- RbK5P2 in P3m1, trigonal, biaxially strained by -0.75% in the (0001) plane: AK13 calculated band gap 3.70 eV
- MoWGe4 in Cmmm, orthorhombic, at 6 GPa: DFT-r2SCAN calculated band gap 0.00 eV
- ZrTi4VN6 in P3m1, trigonal: HSE12 calculated band gap 0.00 eV
- AuRhCu2 in P4/mmm, tetragonal: OFR2 calculated band gap 0.00 eV
- B2Cl3I3 in P-6, hexagonal, at 0.5 GPa: HSE06+D3 calculated band gap 3.59 eV
- TaPdS2 in R-3m: AM05 calculated band gap 0.00 eV
- InBPAs in Pmm2, orthorhombic: PBEsol+D3(BJ) calculated band gap 0.00 eV
- PdSbSe in Pmn21: BEEF-vdW calculated band gap 0.00 eV [observed: PdSbSe (phase not stated): band gap 0 eV (a metal, no gap)]